According to DFT-PBEsol, a slab cut parallel to the (10$\bar{1}$0) plane of Sr$_{2}$RhGa$_{6}$ intermetallic (slab thickness of about 10 Å, indexed in the ordered cell, Ga atoms nearest the surface replaced with Al) has a work function φ of 2.8 eV.

At the HSE12s level, the (100) facet of palladium tin telluride (Pd$_{6}$SnTe$_{2}$) (I4mm, tetragonal) (4.0 Å thick) shows a DOS near E$_{F}$ (about ±0.2 eV) of 0.365 states/eV per atom.

At the PET-OMat-S (machine-learned potential) level, Co$_{6}$Ge$_{2}$Si (P$\bar{6}$2m, hexagonal) shows a c$_{44}$ of 94.83 GPa, a highest phonon frequency at q = 0 for the cell used in the calculation of 377.0 1/cm, a ν$_{VRH}$ of 0.300, an aggregate compressional wave velocity V$_{P}$ of 5.830 km/s, a S-wave velocity of the polycrystalline material of 3.117 km/s and an elastic Debye temperature θ$_{D}$ of 459.5 K.

At the AM05 level, $\mathrm{Fe_{Co}}^{0}$ in iron cobalt sulfide (FeCo$_{2}$S$_{4}$) (I4$_{1}$/amd, tetragonal) (supercell size: 28 atoms, reference: pure elements) (remark: doubtful: it includes the strain energy of another functional's geometry) shows an E$_{form}$ of 0.2 eV.

According to DFT-r2SCAN, the (110) facet of RhAu$_{4}$ intermetallic (I4/m, tetragonal) (13.5 Å thick) has a specific surface energy of 1.3 J m-2.

At the DFT-HSE06 level, HfPt$_{2}$Pb intermetallic (P4/mmm, tetragonal) shows a calculated band gap of 0.0 eV.

At the BEEF-vdW level, Si substituting for Al (site 1 of 2) in RuNiCu2Al4 (Amm2) (1 in 16) shows a DOS near E$_{F}$ (about ±0.4 eV) of 0.326 states/eV per atom.

At the BEEF-vdW level, tantalum tungsten titanium carbide (Ta$_{2}$W$_{3}$TiC$_{6}$) (P4mm, tetragonal) shows a DOS near E$_{F}$ (about ±0.4 eV) of 0.406 states/eV per atom.

According to DFT-PBEsol, the copper germanide (100) surface (I4/mmm, tetragonal) (3.7 Å thick) has a work function φ of 4.4 eV. As measured, Cu3Ge (ε1 (orthorhombic), Pmmn) has a work function of 4.47 eV (film, epitaxial on c-plane sapphire, twinned, average over surface, KPFM).

At the PET-OMat-S+D3(BJ) (machine-learned potential) level, $\mathrm{V_{Br}}^{0}$ (next to 2 Ca and 1 Hg) in calcium mercury bromide (Ca$_{2}$HgBr$_{6}$) (C2/m, monoclinic) (supercell size: 27 atoms, reference: pure elements) shows an E$_{form}$ of 2.8 eV.

At the r2SCAN+rVV10 level, $\mathrm{Ti_{Bi}}$ in potassium indium bismuth bromide (K$_{2}$InBiBr$_{6}$) (R3, rhombohedral) (1/4 substitution) shows a total magnetic moment per cell of 1 Bohr magnetons and a largest local magnetic moment (spin contribution) of 0.930 Bohr magnetons.

At the PBEsol+DMFT level, Ni$_{3}$Co$_{4}$Ru intermetallic (P4/mmm, tetragonal) shows a highest long-lived on-site d-electron moment in the paramagnetic (PM) phase of 0.771 Bohr magnetons, an instantaneous d-shell moment (maximum over sites) of 1.615 Bohr magnetons and a ratio of the quasiparticle effective mass to the band mass of 2.140.

According to DFT-HSE06, P substituting for Te in AgCd2AlTe4 (I-42m) (1 in 16) has a calculated maximum gap around the Fermi energy of 1.706 eV and a calculated HOMO-LUMO energy gap ΔE$_{HL}$ of 0.000 eV.

According to PET-MAD-S 1.6 (machine-learned potential), CaScPt$_{2}$Al intermetallic (I$\bar{4}$m2, tetragonal) (remark: without LO-TO splitting) has a highest phonon wavenumber at q = 0 (without LO–TO splitting) of 309 1/cm.

At the WC level, the tetragonal CsAgCl$_{2}$ (100) surface (7.4 Å thick) shows a VBM depth below vacuum of 5.3 eV.

At the HISS level, the (110) facet of HfRuCoAl intermetallic (F$\bar{4}$3m, cubic) (8.6 Å thick) shows a calculated band gap of 0.0 eV.